Simulation summary

LDA predicts that an α-In2Se3-type monolayer of In2Se3 (at +4% biaxial strain, uniform polarization reversal at fixed lattice) (remark: not checked against measurements) has a switching barrier of 82.84 meV per 5-atom cell.
HSE06 on r2SCAN+rVV10 geometries predicts that a Ga2Se3 monolayer (α-In2Se3 prototype) (fixed-cell homogeneous polarization reversal path at a biaxial strain of +4%) (remark: not checked against measurements; not at this method's own saddle) has a switching barrier of 4.09 meV per 5-atom cell.